transition-state theory on ωB97M-V//r2SCAN+rVV10 predicts that the reaction MoO2Cl* + H2 → MoHO2* + HCl on hydroxylated monoclinic ZrO2(-111), with 4.5 bridging OH per nm², carrying the product of O-H* + MoO2Cl2 → O-MoO2Cl* + HCl (supercell area 1.33 nm², p_gas = 10 Pa) (remark: not checked against measurements; the precursor's own reaction is doubtful) has an Arrhenius activation energy of the reaction from the adsorbed state at 250 °C of 1.77 eV, a log10(k/s⁻¹) from the adsorbed state at 250 °C of -5.4, a log10 of the back-reaction rate constant in s⁻¹ at 250 °C of 8.8 and a log10 of the fraction of impinging molecules that react at 250 °C of -18.3.
HSE06 ΔSCF on r2SCAN geometries gives an O atom (neighbours Zn at 1.95 Å (which has 4 O), Zn at 2.03 Å (4 O), Zn at 2.07 Å (4 O), In at 2.14 Å (4 O); 2.54 Å from the defect) at an O vacancy holding one H (charge +1; as H on metal; the missing O was bonded to 1 In and 4 Zn; nearest metals Zn at 1.8 Å, Zn at 2.2 Å, In at 2.2 Å, Zn at 2.6 Å and Zn at 2.7 Å) in amorphous In-Zn oxide (In:Zn = 1:5) (remark: not checked against measurements; a learned potential made the glass; without the cell's charged background, about 0.2 eV higher per unit of positive charge) an oxygen 1s core-level binding energy minus its mean value in the film without defects of 0.20 eV.